cubic Y2O3 [Ia-3], Bi on Y's site, charge +1, spin 1/2, on the Y site with 6 O at a mean 2.28 Å, about S6 symmetry, nucleus: Y with 6 O at 2.22 to 2.37 Å, 3.55 Å from the atom with the most spin, mean of 6 alike
functional: r²SCAN on HSE06 geometries
remark: this charge is never the stable one; the isotropic part lacks core polarization
isotropic ⁸⁹Y hyperfine coupling a: 0.70 MHz
axial ⁸⁹Y hyperfine coupling b (A∥ = a + 2b): -0.12 MHz